[PBEsol on HSE06 geometries] zinc-blende GaAs [F-43m], N on As's site next to Sn on Ga's site, charge 0, spin 1/2, about C3v symmetry, nucleus: As with 4 Ga at 2.46 Å, 8.27 Å from the atom with the most spin, mean of 3 alike (remark: a mean over unlike nuclei or directions; the isotropic part lacks core polarization; in a test radical the isotropic part was over 25% off the all-electron value): ⁷⁵As isotropic hfcc = 58.5 MHz, ⁷⁵As dipolar hyperfine coupling A_dip (A∥ = A_iso + 2A_dip) = 4.54 MHz